Ti3WGeSi7 [P2], neutral Ge-on-Si antisite (site 7 of 7), 36-atom cell / r²SCAN+SOC / D(E) averaged from about 0.4 eV below to about 0.4 eV above E_F 0.290 states/eV per atom
BaMgAsF [P4/nmm], Si substituting for As, 1 in 8 / DFT-HSE06 / calculated max. energy gap near E_F 1.318 eV / calculated electronic gap between occupied and empty levels 0.000 eV
WSb2S [C2/m], (110) surface, 12.5 Å film / DFT-HSE06 (remark: doubtful: the gap is so narrow that the bands may be crossed or inverted) / calculated bandgap energy 0.1 eV
NaLiY2F8 [Cmcm], O substituting for F (next to 1 Na and 2 Y), 1 in 16 / DFT-HSE06 / unit-cell edge length a 10.60 Å / b-axis length 8.297 Å / unit cell dimension c 7.043 Å / mean distance between the dopant and its 3 nearest neighbours 2.255 Å / per-atom volume change ΔV/V_0 1.015 %
Ta2AlC MAX phase [P63/mmc], Mo substituting for Ta, 1 in 16 / r²SCAN+rVV10 / D(E) averaged from about 0.4 eV below to about 0.4 eV above E_F 0.315 states/eV per atom
tetragonal O6PtSr2Ti [I4/m], gallium replacing platinum (Ga_Pt), 1 out of 4 / DFT-r2SCAN / unit-cell edge length a 5.519 Å / unit cell dimension c 7.893 Å / mean distance between the dopant and its 6 nearest neighbours 1.990 Å / per-atom volume change ΔV/V_0 -0.586 %
Sc2CF2 [P-3m1], sheet, 2 layers / HSE12s / calculated E_g^dir 2.434 eV
Al2B4N5As [Cm], neutral Al vacancy (site 1 of 2), 24-atom cell / vdW-DF / calculated electronic gap between occupied and empty levels 0.000 eV
orthorhombic silver tetrathioarsenate [Pmn21], rhenium replacing arsenic (Re_As), 1 out of 4 / DD-r²SCANH / calculated max. energy gap near E_F 1.259 eV / calculated electronic gap between occupied and empty levels 1.259 eV / total magnetization of the cell 2 μB / largest local magnetic moment (spin contribution) 1.024 μB
hexagonal CScTeY [P63mc], neutral tellurium vacancy (V_Te), vs. pure elements, 32 atoms/cell / PET-OMat-S (machine-learned potential) / E_form 2.4 eV
monoclinic Ca5CoO6 [C2/m], neutral calcium self-interstitial (Ca_i), 36-atom supercell / DFT-HSE06 (remark: doubtful) / calculated max. energy gap near E_F 2.484 eV
tetragonal FeTi4 [I4/m], (110) facet, film 15.0 angstroms in thickness / MS-PBEl (remark: doubtful: it includes the strain energy of another functional's geometry) / specific surface energy 1.9 J/m2
orthorhombic B2CU [Pmma], (001) facet, film 12.2 angstroms in thickness / SG4 / D(E) averaged from about 0.2 eV below to about 0.2 eV above E_F 1.159 states/eV per atom
tetragonal Cs2I4Mg [I4/mmm] / DFT-r2SCAN (remark: doubtful: two programs disagree under PBEsol) / hole effective mass (harmonic mean over directions) 0.931 m_0
spinel nickel orthogermanate, indium replacing nickel (In_Ni), 1 out of 8 / PBEsol+DMFT / maximum long-time d-shell magnetic moment in the paramagnetic phase 1.886 μB / instantaneous d-shell moment (maximum over sites) 1.918 μB
rhombohedral Ga2In2STe3 [R3m] / DFT-r2SCAN / D(E) averaged from about 0.2 eV below to about 0.2 eV above E_F 0.322 states/eV per atom / arithmetic mean of the Voigt and Reuss shear moduli 17.52 GPa / aggregate Young's modulus Y (VRH) 45.87 GPa / C11 72.53 GPa / C12 33.08 GPa / C13 25.08 GPa
HfSnGe2O8 [Cmmm], (100) surface, 9.7 Å film / HISS+SOC / VBM depth below vacuum 9.5 eV
La6Mn2InGaS14 [P3] / DFT-r2SCAN (remark: not the ground state) / volume per atom 24 Å^3/atom
rhombohedral Ni4Sn2YZn [R-3m], (11-20) facet, film 6.3 angstroms in thickness / DFT-HSE06 (remark: doubtful) / D(E) averaged from about 0.2 eV below to about 0.2 eV above E_F 0.420 states/eV per atom
hexagonal NSnTi2 [P63/mmc], (11-20) facet, film 7.8 angstroms in thickness / HSE03 (remark: doubtful: it includes the strain energy of another functional's geometry) / specific surface energy 1.5 J/m2
monoclinic Al2In5P4Sb3 [Cm], neutral antimony vacancy (V_Sb) (next to 4 In), 42-atom supercell / DFT-r2SCAN / average outward displacement of the defect's nearest neighbors -0.514 Å / largest displacement of a host atom 0.861 Å
triclinic As4In7PSb2 [P1], neutral arsenic antisite on the antimony site (As_Sb) (site 1 of 2), vs. pure elements, 28 atoms/cell / DFT-PBEsol / E_form -0.3 eV
tetragonal Fe2P4Sr [I4/mmm], neutral strontium vacancy (V_Sr), 28-atom supercell / N12 / D(E) averaged from about 0.4 eV below to about 0.4 eV above E_F 0.576 states/eV per atom
orthorhombic Mo4TaW3 [Immm], (100) facet, film 7.9 angstroms in thickness / DFT-PBEsol / D(E) averaged from about 0.2 eV below to about 0.2 eV above E_F 0.940 states/eV per atom